1. surface reaction CH3CH2CH2CH3_ads → CH3CH2CH2CH2_ads + H_ads on single-crystal Ir(100): optB88-vdW//rev-vdW-DF2 (remark: the same calculation in rev-vdW-DF2 missed its lab check) activation energy from the adsorbed reactant 0.50 eV, transition-state energy relative to the gas-phase reactant -0.14 eV
2. elementary step SiHCl3* → SiCl3* + H* on the Si termination of tetragonal WSi2(112) at 6.4 nm⁻² Br precoverage, surface cell area 1.24 nm²: r2SCAN+rVV10//rev-vdW-DF2 (remark: the same calculation in rev-vdW-DF2 missed its lab check on clean surfaces' barriers; the surface itself rearranges; the layer has a lower arrangement that the search missed; the barrier may be too high, as the path starts above the reactants' lowest state; the layer rearranges into a higher form than its reference, and a lower one may exist) activation energy from the adsorbed reactant 1.70 eV